Simulation summary

| compound | case | method | remark | result |
|---|---|---|---|---|
| bare Co(0001) | reaction OMe* → H2C=O* + H* (ligand's decomposition on a metal; following MeOH → OMe* + H), 0.84 nm² cell | transition-state theory on rev-vdW-DF2//r²SCAN+rVV10 | - | log₁₀ of the first-order rate constant for barrier crossing at 100 °C, in s⁻¹ 2.4; log₁₀ of the first-order rate constant for barrier crossing at 200 °C, in s⁻¹ 4.6; log₁₀ of the first-order rate constant for barrier crossing at 300 °C, in s⁻¹ 6.0; log₁₀ of the first-order rate constant for barrier crossing at 400 °C, in s⁻¹ 7.1 |
| Cl-covered Si₀.₅Ge₀.₅(100) surface (2×1, 1 Cl on each dimer atom) | etch step (*Ge)GeCl3 + *Si-Cl → *Ge-*Si + GeCl4(g), where the two that stay were already bonded before the step (GeCl4 leaving, with a neighbour's Cl; once the site has reacted with 2 HCl), cleaving the 2.49 Å bond of the Ge initially bound to Cl (2.15, 2.15, 2.16 Å) and a second Ge (2.49 Å), 1.22 nm² slab cell | transition-state theory on RPBE//r²SCAN+rVV10 | r2SCAN+rVV10 missed its lab check on barriers; includes the strain of a crowded layer; one random arrangement of the alloy | base-10 logarithm of the rate constant k (s⁻¹) for crossing the activation barrier at 25 °C 6.6; base-10 logarithm of the rate constant k (s⁻¹) for crossing the activation barrier at 250 °C 9.9; base-10 logarithm of the rate constant k (s⁻¹) for crossing the activation barrier at 600 °C 11.6 |
| α-cristobalite SiO₂(101) at a hydroxyl coverage of 4.9 nm⁻² (one OH per silanol Si) | reaction O-Ta(NtBu)(NEtMe)2* + H2O → O-Ta(NtBu)(NEtMe)(OH)* + HNEtMe (co-reactant's ligand exchange; following O-H* + Ta(NtBu)(NEtMe)3 → O-Ta(NtBu)(NEtMe)2* + HNEtMe; the grafted Ta is bonded to one O of the surface), lateral cell size 1.63 nm² | transition-state theory on rev-vdW-DF2//r²SCAN+rVV10 | r2SCAN+rVV10 missed its lab check on barriers; a higher saddle may lie on the way; a lower path may exist; the products lie above the transition state; the reference surface relaxed to a lower form | base-10 logarithm of the forward reaction rate constant (s⁻¹) from the adsorbed complex at 300 °C 7.7; base-10 logarithm of the forward reaction rate constant (s⁻¹) from the adsorbed complex at 400 °C 8.3 |
| bare Al(111) facet | reaction AlMe2(OiPr) → AlMe(OiPr)* + Me* (dissociative adsorption), lateral cell area of 1.10 nm² | transition-state theory on RPBE//r²SCAN+rVV10 | r2SCAN+rVV10 missed its lab check on barriers | log10 of the surface reaction rate constant in s⁻¹, starting from the adsorbed state, at 100 °C 4.2; log10 of the surface reaction rate constant in s⁻¹, starting from the adsorbed state, at 200 °C 6.0; log10 of the surface reaction rate constant in s⁻¹, starting from the adsorbed state, at 300 °C 7.2; log10 of the surface reaction rate constant in s⁻¹, starting from the adsorbed state, at 400 °C 8.1 |
| hydroxylated rutile SnO₂(110) with 4.7 on-top OH and 4.7 bridging OH per square nanometre | reaction O-InEt2* + H2O → O-InEt(OH)* + C2H6 (co-reactant's ligand exchange; following O-H* + InEt3 → O-InEt2* + C2H6; the grafted In is bonded to one O and one OH of the surface), lateral cell area of 1.29 nm² | transition-state theory on r²SCAN+rVV10 | this method missed its lab check on barriers; a higher saddle may lie on the way; sensitive to the slab's thickness | log10 of the surface reaction rate constant in s⁻¹, starting from the adsorbed state, at 300 °C 6.1; log10 of the surface reaction rate constant in s⁻¹, starting from the adsorbed state, at 400 °C 7.1 |
| otherwise H-covered Si(001)-2×1 | reaction Ga(CH3)2* + H* → GaCH3* + CH4(g) (elimination from an adsorbed fragment; the group's CH3 leaves with the other site's H, and its Ga atom bonds to that site) at neighbouring atoms of two dimers in one row (Si-Ga(CH3)2 and Si-H), 2.36 nm² cell | transition-state theory on HSE06-D3(BJ)//r²SCAN+rVV10 with a ωB97M-V cluster correction | not checked against measurements | base-10 logarithm of the rate constant in s⁻¹ for crossing the activation barrier at 400 °C -4.0; base-10 logarithm of the rate constant in s⁻¹ for crossing the activation barrier at 600 °C -0.3; base-10 logarithm of the rate constant in s⁻¹ for crossing the activation barrier at 800 °C 2.1; base-10 logarithm of the rate constant in s⁻¹ for crossing the activation barrier at 1000 °C 3.7 |
| (001)-(2×1) surface of Ge, clean away from the reaction site | reaction SiH2Cl* → SiH2* + Cl* (decomposition of an adsorbed fragment; the group's Cl moves to a surface Ge atom that is bonded to its site, and its Si atom bonds to a surface Ge atom that is bonded to its site) at neighbouring atoms of two dimers in one row (Ge-SiH2Cl and Ge-Cl), lateral cell area of 2.56 nm² | transition-state theory on HSE06-D3(BJ)//r²SCAN+rVV10 | r2SCAN+rVV10 missed its lab check on barriers; the reference surface relaxed to a lower form | log₁₀ of the first-order rate constant for barrier crossing at 300 °C, in s⁻¹ 5.7; log₁₀ of the first-order rate constant for barrier crossing at 400 °C, in s⁻¹ 6.7; log₁₀ of the first-order rate constant for barrier crossing at 500 °C, in s⁻¹ 7.5 |
| amorphous Si₃N₄ slab bearing 4.3 NH₂ and 4.3 NH per square nanometer of surface | etch step (*N)2(*NH)Si(NH2) + HF(g) + NH3(g) → (*N)2SiF(NH2)···*NH2 + NH3(g) (HF adding across the Si-N back bond (to *NH), with NH3 as the proton's relay), at the Si initially bonded to N at 1.71, 1.71, 1.81 and 1.85 Å, 1.16 nm² cell | transition-state theory on rev-vdW-DF2//r²SCAN+rVV10 | r2SCAN+rVV10 missed its lab check on barriers; a higher saddle may lie on the way; a lower path may exist; its edge-sharing tetrahedra may be unusually reactive; one patch of a glass that a learned potential made; one site of one small amorphous model; other bonds change too; the saddle covers only a later part of the step; the surface is metastable, as it has a lower form | log10 k (k in s⁻¹, reaction from the adsorbed state, 25 °C) -3.0; log10 k (k in s⁻¹, reaction from the adsorbed state, 250 °C) 3.6; log10 k (k in s⁻¹, reaction from the adsorbed state, 600 °C) 7.0 |